Q: What does r2SCAN give for Sr on Hf's site next to interstitial Cu in monoclinic HfO2 [P21/c] (charge -1) (remark: such values missed their lab check)?
A: The initial-state shift in O 1s core-electron binding energy (ΔCEBE) from its perfect-crystal value, for a single atom 1.6 Å from the defect center is -0.34 eV, the initial-state shift in O 1s core-electron binding energy (ΔCEBE) from its perfect-crystal value, for a single atom 1.7 Å from the defect center is -0.10 eV, the initial-state shift in O 1s core-electron binding energy (ΔCEBE) from its perfect-crystal value, for a single atom 2.4 Å from the defect center is -0.74 eV, the initial-state shift in O 1s core-electron binding energy (ΔCEBE) from its perfect-crystal value, for a single atom 2.6 Å from the defect center is -0.60 eV, the initial-state shift in O 1s core-electron binding energy (ΔCEBE) from its perfect-crystal value, for a single atom 2.8 Å from the defect center is 0.18 eV and the initial-state shift in O 1s core-electron binding energy (ΔCEBE) from its perfect-crystal value, for a single atom 3.1 Å from the defect center is -0.62 eV.